Computed values

PBEsol on HSE06 geometries predicts that a substitutional Li impurity at the Mg site complexed with a vacant Mg site in MgO (magnesium oxide) (charge -1, spin 1, about C2v symmetry, nucleus: Mg with 6 O at 2.03 to 2.15 Å, 2.1 Å from the atom with the most spin, mean of 2 alike) (remark: the isotropic part lacks core polarization) has a ²⁵Mg Fermi contact term a_iso of 1.19 MHz and an axial component b of the ²⁵Mg hyperfine tensor (A_∥ = A_iso + 2b) of -0.11 MHz.